## CdSe₂Sn (space group P4/nmm, No. 129)
SevenNet-0 (machine-learned potential) results
remark: doubtful: it includes the strain energy of another functional's geometry
E_f: -0.30 eV per atom